With r2SCAN + spin-orbit coupling, we obtain for HfRhGe (Pnma, No. 62) (r2SCAN structure, axes b < a < c) an average carrier speed at the Fermi level of 2.99 ×10⁵ m/s.